Simulation summary

Formula & Space group & Case & Functional & Density of states N(E) averaged over approximately E$_F$ ± 0.4 eV [states/eV per atom] \\
\hline
Ta$_2$Mo$_4$CN$_5$ & P3m1 & - & r2SCAN+rVV10 & 0.372 \\
LuMn$_4$Al$_8$ & I4/mmm & at a pressure of 2 GPa & DFT (PBEsol) & 0.640 \\
ReMoO6 & P4/nmm & -4.5% biaxial strain in the (001) plane, other dimensions held & DFT (PBEsol) & 0.165 \\
Li$_{18}$Pb$_5$Si$_3$ & P3m1 & - & DFT (PBEsol) & 0.231 \\